As2 Cu4 Sr1 (R-3m, #166), r2SCAN structure | HSE06 + Boltzmann transport with a constant mean free path (remark: the same calculation in r2SCAN missed its lab check) | ordinary weak-field Hall coefficient at 295 K (negative if electron-like) (field along a): -25.4 ×10⁻¹⁰ m³/C | ordinary weak-field Hall coefficient at 295 K (negative if electron-like) (field along c): 17.9 ×10⁻¹⁰ m³/C | ordinary weak-field Hall coefficient at 295 K (negative if electron-like) (averaged over directions): -11.0 ×10⁻¹⁰ m³/C
In2 Ni1 Y1 (Cmcm, #63), r2SCAN structure, axes a < c < b | LAK + Boltzmann transport with a constant mean free path (remark: the same calculation in r2SCAN missed its lab check) | ordinary weak-field Hall coefficient at 295 K (negative if electron-like) (field along a): 1.60 ×10⁻¹⁰ m³/C | ordinary weak-field Hall coefficient at 295 K (negative if electron-like) (field along b): 5.23 ×10⁻¹⁰ m³/C | ordinary weak-field Hall coefficient at 295 K (negative if electron-like) (field along c): 3.15 ×10⁻¹⁰ m³/C | ordinary weak-field Hall coefficient at 295 K (negative if electron-like) (averaged over directions): 3.33 ×10⁻¹⁰ m³/C
In1 Sr1 (Fdd2, #43), r2SCAN structure, axes c < a < b | r2SCAN + Boltzmann transport with a constant mean free path (remark: this method missed its lab check; its Fermi surface is small, so slight doping could change this greatly; the bands' parts of the mean Hall coefficient nearly cancel, so unequal scattering could change even its sign; so anisotropic that a polycrystal's value can lie far from the mean) | ordinary weak-field Hall coefficient at 295 K (negative if electron-like) (field along a): -29.4 ×10⁻¹⁰ m³/C | ordinary weak-field Hall coefficient at 295 K (negative if electron-like) (field along b): 76.2 ×10⁻¹⁰ m³/C | ordinary weak-field Hall coefficient at 295 K (negative if electron-like) (field along c): -97.2 ×10⁻¹⁰ m³/C | ordinary weak-field Hall coefficient at 295 K (negative if electron-like) (averaged over directions): -16.8 ×10⁻¹⁰ m³/C
Ga3 Nb5 (I4/mcm, #140), r2SCAN structure | r2SCAN + Boltzmann transport with a constant mean free path (remark: this method missed its lab check; a component's sign depends on the scattering that is assumed; may not be converged; the bands' parts of the mean Hall coefficient nearly cancel, so unequal scattering could change even its sign; so anisotropic that a polycrystal's value can lie far from the mean) | ordinary weak-field Hall coefficient at 295 K (negative if electron-like) (field along a): 1.16 ×10⁻¹⁰ m³/C | ordinary weak-field Hall coefficient at 295 K (negative if electron-like) (field along c): -0.723 ×10⁻¹⁰ m³/C | ordinary weak-field Hall coefficient at 295 K (negative if electron-like) (averaged over directions): 0.529 ×10⁻¹⁰ m³/C
Be17 Nb2 (R-3m, #166), r2SCAN structure | LAK + Boltzmann transport with a constant mean free path (remark: the same calculation in r2SCAN missed its lab check) | ordinary weak-field Hall coefficient at 295 K (negative if electron-like) (field along a): 4.11 ×10⁻¹⁰ m³/C | ordinary weak-field Hall coefficient at 295 K (negative if electron-like) (field along c): 0.765 ×10⁻¹⁰ m³/C | ordinary weak-field Hall coefficient at 295 K (negative if electron-like) (averaged over directions): 3.00 ×10⁻¹⁰ m³/C
Os2 Sc1 (P63/mmc, #194), r2SCAN structure | PBEsol + Boltzmann transport with a constant mean free path (remark: the same calculation in r2SCAN missed its lab check; a component's sign depends on the scattering that is assumed; so anisotropic that a polycrystal's value can lie far from the mean) | ordinary weak-field Hall coefficient at 295 K (negative if electron-like) (field along a): 1.31 ×10⁻¹⁰ m³/C | ordinary weak-field Hall coefficient at 295 K (negative if electron-like) (field along c): 1.23 ×10⁻¹⁰ m³/C | ordinary weak-field Hall coefficient at 295 K (negative if electron-like) (averaged over directions): 1.28 ×10⁻¹⁰ m³/C
LaNi2Sn2 (P4/nmm), r2SCAN structure | r2SCAN + spin-orbit coupling + Boltzmann transport with a constant relaxation time (remark: the same calculation in r2SCAN missed its lab check on Hall coefficients for a constant mean free path) | ordinary weak-field Hall coefficient at 295 K (negative if electron-like) (field along a): 2.92 ×10⁻¹⁰ m³/C | ordinary weak-field Hall coefficient at 295 K (negative if electron-like) (field along c): -1.24 ×10⁻¹⁰ m³/C | ordinary weak-field Hall coefficient at 295 K (negative if electron-like) (averaged over directions): 1.53 ×10⁻¹⁰ m³/C
Heusler LuCu2In | PBEsol + Boltzmann transport with electron-phonon scattering (remark: the same calculation in r2SCAN missed its lab check on Hall coefficients for a constant mean free path; may not be converged; the functionals disagree on the Hall coefficient's sign) | ordinary weak-field Hall coefficient at 295 K (negative if electron-like): 0.228 ×10⁻¹⁰ m³/C | phonon-limited Hall mobility at 295 K: 1.6 cm²/(V s)
Al2 Si2 Sr3 (Immm, #71), r2SCAN structure, axes a < b < c | PBEsol + Boltzmann transport with a constant relaxation time (remark: the same calculation in r2SCAN missed its lab check on Hall coefficients for a constant mean free path; a component's sign depends on the scattering that is assumed; so anisotropic that a polycrystal's value can lie far from the mean) | ordinary weak-field Hall coefficient at 295 K (negative if electron-like) (field along a): 4.07 ×10⁻¹⁰ m³/C | ordinary weak-field Hall coefficient at 295 K (negative if electron-like) (field along b): -3.39 ×10⁻¹⁰ m³/C | ordinary weak-field Hall coefficient at 295 K (negative if electron-like) (field along c): 4.85 ×10⁻¹⁰ m³/C | ordinary weak-field Hall coefficient at 295 K (negative if electron-like) (averaged over directions): 1.84 ×10⁻¹⁰ m³/C
Heusler Ni2ZrGa (Fm-3m), r2SCAN structure | LAK + Boltzmann transport with a constant relaxation time (remark: the same calculation in r2SCAN missed its lab check on Hall coefficients for a constant mean free path; the lattice has imaginary phonons at 295 K in one or more functionals; the mean Hall coefficient's sign depends on the scattering that is assumed) | ordinary weak-field Hall coefficient at 295 K (negative if electron-like): 0.427 ×10⁻¹⁰ m³/C
Ni3 Sb1 (Pmmn, #59), r2SCAN structure, axes a < c < b | r2SCAN + Boltzmann transport with a constant mean free path (remark: this method missed its lab check; the bands' parts of the mean Hall coefficient nearly cancel, so unequal scattering could change even its sign) | ordinary weak-field Hall coefficient at 295 K (negative if electron-like) (field along a): 0.747 ×10⁻¹⁰ m³/C | ordinary weak-field Hall coefficient at 295 K (negative if electron-like) (field along b): -0.500 ×10⁻¹⁰ m³/C | ordinary weak-field Hall coefficient at 295 K (negative if electron-like) (field along c): 0.160 ×10⁻¹⁰ m³/C | ordinary weak-field Hall coefficient at 295 K (negative if electron-like) (averaged over directions): 0.135 ×10⁻¹⁰ m³/C
kingstonite (Rh3S4), r2SCAN structure, axes c < a < b | HSE06 + Boltzmann transport with a constant relaxation time (remark: the same calculation in r2SCAN missed its lab check on Hall coefficients for a constant mean free path; the mean Hall coefficient's sign depends on the scattering that is assumed) | ordinary weak-field Hall coefficient at 295 K (negative if electron-like) (averaged over directions): -7.72 ×10⁻¹⁰ m³/C
Hf1 Pt1 Si1 (Pnma, #62), r2SCAN structure, axes b < a < c | HSE06 + Boltzmann transport with a constant mean free path (remark: the same calculation in r2SCAN missed its lab check; its Fermi surface is small, so slight doping could change this greatly; the mean Hall coefficient's sign depends on the scattering that is assumed) | ordinary weak-field Hall coefficient at 295 K (negative if electron-like) (field along a): -82.4 ×10⁻¹⁰ m³/C | ordinary weak-field Hall coefficient at 295 K (negative if electron-like) (field along b): 84.4 ×10⁻¹⁰ m³/C | ordinary weak-field Hall coefficient at 295 K (negative if electron-like) (field along c): 104 ×10⁻¹⁰ m³/C | ordinary weak-field Hall coefficient at 295 K (negative if electron-like) (averaged over directions): 35.2 ×10⁻¹⁰ m³/C
YNiAl (P-62m), r2SCAN structure | PBEsol + Boltzmann transport with a constant relaxation time (remark: the same calculation in r2SCAN missed its lab check on Hall coefficients for a constant mean free path; a component's sign depends on the scattering that is assumed; so anisotropic that a polycrystal's value can lie far from the mean) | ordinary weak-field Hall coefficient at 295 K (negative if electron-like) (field along a): 2.27 ×10⁻¹⁰ m³/C | ordinary weak-field Hall coefficient at 295 K (negative if electron-like) (field along c): 1.41 ×10⁻¹⁰ m³/C | ordinary weak-field Hall coefficient at 295 K (negative if electron-like) (averaged over directions): 1.98 ×10⁻¹⁰ m³/C
Pd8In2Se (P4/mmm), r2SCAN structure | r2SCAN + Boltzmann transport with a constant mean free path (remark: this method missed its lab check) | ordinary weak-field Hall coefficient at 295 K (negative if electron-like) (field along a): 4.90 ×10⁻¹⁰ m³/C | ordinary weak-field Hall coefficient at 295 K (negative if electron-like) (field along c): 5.85 ×10⁻¹⁰ m³/C | ordinary weak-field Hall coefficient at 295 K (negative if electron-like) (averaged over directions): 5.22 ×10⁻¹⁰ m³/C
TaPd2 (Immm), axes a < b < c | RPBE + Boltzmann transport with electron-phonon scattering (remark: the same calculation in r2SCAN missed its lab check on Hall coefficients for a constant mean free path; so anisotropic that a polycrystal's value can lie far from the mean) | ordinary weak-field Hall coefficient at 295 K (negative if electron-like) (field along a): 1.96 ×10⁻¹⁰ m³/C | ordinary weak-field Hall coefficient at 295 K (negative if electron-like) (field along b): 0.393 ×10⁻¹⁰ m³/C | ordinary weak-field Hall coefficient at 295 K (negative if electron-like) (field along c): 1.35 ×10⁻¹⁰ m³/C | ordinary weak-field Hall coefficient at 295 K (negative if electron-like) (averaged over directions): 1.23 ×10⁻¹⁰ m³/C | phonon-limited Hall mobility at 295 K (from the means over directions): 7.5 cm²/(V s)
Li2PtSb (F-43m) | r2SCAN + Boltzmann transport with electron-phonon scattering (remark: this method missed its lab check on Hall coefficients for a constant mean free path) | ordinary weak-field Hall coefficient at 295 K (negative if electron-like): 2.41 ×10⁻¹⁰ m³/C | phonon-limited Hall mobility at 295 K: 15 cm²/(V s)
Cl1 Ga4 La3 (I4/mcm, #140), r2SCAN structure | PBEsol + Boltzmann transport with a constant mean free path (remark: the same calculation in r2SCAN missed its lab check; the mean Hall coefficient's sign depends on the scattering that is assumed) | ordinary weak-field Hall coefficient at 295 K (negative if electron-like) (field along a): -5.26 ×10⁻¹⁰ m³/C | ordinary weak-field Hall coefficient at 295 K (negative if electron-like) (field along c): 5.71 ×10⁻¹⁰ m³/C | ordinary weak-field Hall coefficient at 295 K (negative if electron-like) (averaged over directions): -1.60 ×10⁻¹⁰ m³/C
Hf5 Sn3 (P63/mcm, #193), r2SCAN structure | HSE06 + Boltzmann transport with a constant mean free path (remark: the same calculation in r2SCAN missed its lab check) | ordinary weak-field Hall coefficient at 295 K (negative if electron-like) (field along a): -0.631 ×10⁻¹⁰ m³/C | ordinary weak-field Hall coefficient at 295 K (negative if electron-like) (field along c): 15.3 ×10⁻¹⁰ m³/C | ordinary weak-field Hall coefficient at 295 K (negative if electron-like) (averaged over directions): 4.67 ×10⁻¹⁰ m³/C
FeB-type YNi (Pnma), r2SCAN structure, axes b < c < a | r2SCAN + Boltzmann transport with a constant mean free path (remark: this method missed its lab check; a component's sign depends on the scattering that is assumed; the bands' parts of the mean Hall coefficient nearly cancel, so unequal scattering could change even its sign; so anisotropic that a polycrystal's value can lie far from the mean) | ordinary weak-field Hall coefficient at 295 K (negative if electron-like) (field along a): -0.467 ×10⁻¹⁰ m³/C | ordinary weak-field Hall coefficient at 295 K (negative if electron-like) (field along b): -0.723 ×10⁻¹⁰ m³/C | ordinary weak-field Hall coefficient at 295 K (negative if electron-like) (field along c): 1.56 ×10⁻¹⁰ m³/C | ordinary weak-field Hall coefficient at 295 K (negative if electron-like) (averaged over directions): 0.123 ×10⁻¹⁰ m³/C
Ga2 Li1 Ru1 (Fm-3m, #225), r2SCAN structure | LAK + Boltzmann transport with a constant relaxation time (remark: the same calculation in r2SCAN missed its lab check on Hall coefficients for a constant mean free path; the mean Hall coefficient's sign depends on the scattering that is assumed) | ordinary weak-field Hall coefficient at 295 K (negative if electron-like): 0.532 ×10⁻¹⁰ m³/C
TiRuP (P-62m), r2SCAN structure | LAK + Boltzmann transport with a constant relaxation time (remark: the same calculation in r2SCAN missed its lab check on Hall coefficients for a constant mean free path; a component's sign depends on the scattering that is assumed; so anisotropic that a polycrystal's value can lie far from the mean) | ordinary weak-field Hall coefficient at 295 K (negative if electron-like) (field along a): -0.217 ×10⁻¹⁰ m³/C | ordinary weak-field Hall coefficient at 295 K (negative if electron-like) (field along c): 12.2 ×10⁻¹⁰ m³/C | ordinary weak-field Hall coefficient at 295 K (negative if electron-like) (averaged over directions): 3.93 ×10⁻¹⁰ m³/C
Pt5 Sb1 Si1 (P4/mmm, #123), r2SCAN structure | r2SCAN + Boltzmann transport with a constant mean free path (remark: this method missed its lab check) | ordinary weak-field Hall coefficient at 295 K (negative if electron-like) (field along a): -4.39 ×10⁻¹⁰ m³/C | ordinary weak-field Hall coefficient at 295 K (negative if electron-like) (field along c): 1.70 ×10⁻¹⁰ m³/C | ordinary weak-field Hall coefficient at 295 K (negative if electron-like) (averaged over directions): -2.36 ×10⁻¹⁰ m³/C
LuRuGe (Pnma), r2SCAN structure, axes b < a < c | PBEsol + Boltzmann transport with a constant relaxation time (remark: the same calculation in r2SCAN missed its lab check on Hall coefficients for a constant mean free path; so anisotropic that a polycrystal's value can lie far from the mean) | ordinary weak-field Hall coefficient at 295 K (negative if electron-like) (field along a): 1.89 ×10⁻¹⁰ m³/C | ordinary weak-field Hall coefficient at 295 K (negative if electron-like) (field along b): 4.42 ×10⁻¹⁰ m³/C | ordinary weak-field Hall coefficient at 295 K (negative if electron-like) (field along c): 4.70 ×10⁻¹⁰ m³/C | ordinary weak-field Hall coefficient at 295 K (negative if electron-like) (averaged over directions): 3.67 ×10⁻¹⁰ m³/C